First-principles data

harmonic transition-state theory on RPBE//rev-vdW-DF2 gives amidinate ligand transfer to the Al/Ni-terminated NiAl(110) surface (AlH₂(Me-amd)* → AlH₂* + Me-amd*) (Me-amd: N,N'-dimethylacetamidinate) a log10(k1/s⁻¹), forward step, T = 200 °C of -4.6, a log10(k1/s⁻¹), forward step, T = 300 °C of -2.0, a log10(k1/s⁻¹), forward step, T = 400 °C of -0.2, a log10 of the reverse rate constant in s⁻¹ at 300 °C, per site at unit coverages of 8.4 and a log10 of the reaction probability per gas-surface collision at 300 °C of -8.4.

harmonic transition-state theory on RPBE//rev-vdW-DF2 gives the reaction Rh(cod)(Cp)* → Rh(cyclo[CCHCHCHCH])(cod)* + H* on Rh(111) precovered with 10.2 H per nm² (1.57 nm² cell, cod: 1,5-cyclooctadiene) (remark: the barrier may be too high, as the path starts above the reactants' lowest state; may be too fast, as any rise to the separated fragments isn't counted; the reactant is unbound in this method, so this means little) a log10(k1/s⁻¹), forward step, T = 200 °C of 8.9, a log10(k1/s⁻¹), forward step, T = 300 °C of 9.6 and a log10(k1/s⁻¹), forward step, T = 400 °C of 10.2.

harmonic transition-state theory on rev-vdW-DF2 predicts that CNH₂(a) → CNH(a) + H(a) on NiSi(111)-Ni/Si (remark: this method missed its lab check on barriers) has a log10(k1/s⁻¹), forward step, T = 200 °C of 6.7, a log10(k1/s⁻¹), forward step, T = 300 °C of 7.8, a log10(k1/s⁻¹), forward step, T = 400 °C of 8.7 and a log10 of the reverse rate constant in s⁻¹ at 300 °C, per site at unit coverages of 4.1.

harmonic transition-state theory on RPBE//rev-vdW-DF2 predicts that the breakup of surface-bound SiCl₃ into surface-bound SiCl₂ and Cl fragments on (021)-oriented, Si-terminated C49 TiSi₂ (crystal axes chosen so that a < c < b) has a log10(k1/s⁻¹), forward step, T = 200 °C of 8.1, a log10(k1/s⁻¹), forward step, T = 300 °C of 8.9, a log10(k1/s⁻¹), forward step, T = 400 °C of 9.4 and a log10 of the reverse rate constant in s⁻¹ at 300 °C, per site at unit coverages of 4.9.

harmonic transition-state theory on optB88-vdW//rev-vdW-DF2 gives the reaction cyclo[CCH(O)CH2CH2CCHCH2CH]* → CCHCH2CHCCH2CH2CHO* on Ru(0001) (remark: the same calculation in rev-vdW-DF2 missed its lab check on barriers) a log10(k1/s⁻¹), forward step, T = 200 °C of 8.6, a log10(k1/s⁻¹), forward step, T = 300 °C of 9.5, a log10(k1/s⁻¹), forward step, T = 400 °C of 10.1 and a log10 of the reverse rate constant in s⁻¹ at 300 °C of 4.0.

harmonic transition-state theory on optB88-vdW//rev-vdW-DF2 gives the reaction CH2N* → HCN* + H* on Si-terminated NiSi2(111) (remark: the same calculation in rev-vdW-DF2 missed its lab check on barriers; the barrier may be too low, as DFT didn't follow the whole path) a log10(k1/s⁻¹), forward step, T = 200 °C of 1.2, a log10(k1/s⁻¹), forward step, T = 300 °C of 3.3, a log10(k1/s⁻¹), forward step, T = 400 °C of 4.8 and a log10 of the reverse rate constant in s⁻¹ at 300 °C, per site at unit coverages of 7.6.

harmonic transition-state theory on optB88-vdW//rev-vdW-DF2 predicts that the surface reaction Al(CH₃CH(CH₂)CH₃)Br₂(ads) → AlBr₂(ads) + CH₃CH(CH₂)CH₃(ads) on the Al termination of Al₃Ti(110) (remark: the same calculation in rev-vdW-DF2 missed its lab check on barriers) has a log10(k1/s⁻¹), forward step, T = 200 °C of 7.4, a log10(k1/s⁻¹), forward step, T = 300 °C of 8.2, a log10(k1/s⁻¹), forward step, T = 400 °C of 8.8, a log10 of the reverse rate constant in s⁻¹ at 300 °C, per site at unit coverages of 10.3 and a log10 of the reaction probability per gas-surface collision at 300 °C of 0.0.

harmonic transition-state theory on RPBE//rev-vdW-DF2 gives Ir(CH₂CHCH₂)(CH₂CHCH)(ads) → Ir(CH₂CHCH₂)(ads) + CH₂CHCH(ads) on IrSi(011) with Si termination, axes b < a < c (remark: the barrier may be too low, as DFT didn't follow the whole path) a log10(k1/s⁻¹), forward step, T = 200 °C of 11.0, a log10(k1/s⁻¹), forward step, T = 300 °C of 11.5, a log10(k1/s⁻¹), forward step, T = 400 °C of 11.9 and a log10 of the reverse rate constant in s⁻¹ at 300 °C, per site at unit coverages of 5.6.